SG4 run on Zr4IrGa [I422, no. 97], neutral interstitial boron atom, 24 atoms per supercell, pure elements as reference (remark: doubtful: it includes the strain energy of another functional's geometry) finished: defect formation energy = 0.14 eV
HSE run on Au8Ga2Sb [P-1, no. 2], neutral antisite gallium on the gold sublattice (8-fold site), 33 atoms per supercell, pure elements as reference (remark: doubtful: it includes the strain energy of another functional's geometry) finished: defect formation energy = 0.38 eV
r²SCAN run on Rb3LaCl6 [R-3], neutral Rb vacancy (site 1 of 2), 30-atom cell, from the pure elements (remark: doubtful: it includes the strain energy of another functional's geometry) finished: defect formation energy = 5.70 eV
GGA-PBEsol run on TaWMo14 [P4/mmm], neutral Mo vacancy (site 1 of 5), 32-atom cell, from the pure elements finished: defect formation energy = 3.45 eV